DFT results

La$_{2}$Au$_{2}$Zn$_{15}$ intermetallic [R-3m] was studied in r²SCAN, where its average Bader volume of La equals 22.1 Å3, its average Bader volume of Au equals 21.4 Å3 and its average Bader volume of Zn equals 15.3 Å3.
LaTiBi$_{3}$ intermetallic [Pbcm] was studied in r2SCAN+rVV10, where its average Bader volume of La equals 24.4 Å3, its average Bader volume of Ti equals 12.6 Å3 and its average Bader volume of Bi equals 35.6 Å3.
Within r²SCAN, TiVGaC (titanium vanadium gallium carbide) [P-3m1] is found to have an average Bader volume of Ti of 9.4 Å3, an average Bader volume of V of 9.7 Å3, an average Bader volume of Ga of 19.8 Å3 and an average Bader volume of C of 11.7 Å3.
Within r²SCAN, Sr$_{2}$Pt$_{4}$Ge$_{3}$Bi [P-4m2] is found to have an average Bader volume of Sr of 18.1 Å3, an average Bader volume of Pt of 25.1 Å3, an average Bader volume of Ge of 17.2 Å3 and an average Bader volume of Bi of 23.3 Å3.
ThVO4F [C2/m] was studied in r²SCAN, where its average Bader volume of Th equals 17.1 Å3, its average Bader volume of V equals 7.7 Å3, its average Bader volume of O equals 16.9 Å3 and its average Bader volume of F equals 16.2 Å3.
Ca₂AlTiO₆ [P2₁/c] was studied in r²SCAN, where its average Bader volume of Ca equals 11.4 Å3, its average Bader volume of Al equals 3.0 Å3, its average Bader volume of Ti equals 6.5 Å3 and its average Bader volume of O equals 12.5 Å3.
Within r²SCAN, La2YMgC [P4/mmm] is found to have an average Bader volume of La of 28.9 Å3, an average Bader volume of Y of 22.4 Å3, an average Bader volume of Mg of 41.0 Å3 and an average Bader volume of C of 20.3 Å3.
MnPd4Sb [C2/m] was studied in r²SCAN, where its average Bader volume of Mn equals 11.1 Å3, its average Bader volume of Pd equals 16.5 Å3 and its average Bader volume of Sb equals 17.8 Å3.
La$_{3}$Ir$_{3}$Si$_{2}$ (lanthanum iridium silicide) [Pnma] was studied in r²SCAN, where its average Bader volume of La equals 21.8 Å3, its average Bader volume of Ir equals 26.7 Å3 and its average Bader volume of Si equals 14.0 Å3.
Within r2SCAN+rVV10, CsAgCl3 [I4/mmm] is found to have an average Bader volume of Cs of 35.0 Å3, an average Bader volume of Ag of 15.9 Å3 and an average Bader volume of Cl of 27.8 Å3.
Ni8PtB2 [C2/m] was studied in r²SCAN, where its average Bader volume of Ni equals 10.2 Å3, its average Bader volume of Pt equals 16.9 Å3 and its average Bader volume of B equals 7.1 Å3.
PtAu$_{2}$In$_{4}$ intermetallic [P-1] was studied in r²SCAN, where its average Bader volume of Pt equals 23.6 Å3, its average Bader volume of Au equals 25.3 Å3 and its average Bader volume of In equals 20.8 Å3.